First-principles data

TaRhAl in Imma | PBEsol | Debye temperature ΘD from the average sound velocity: 394.8 K
CsLu2F7 in Cmmm | SevenNet-0 (machine-learned potential) | Debye temperature ΘD from the average sound velocity: 308.3 K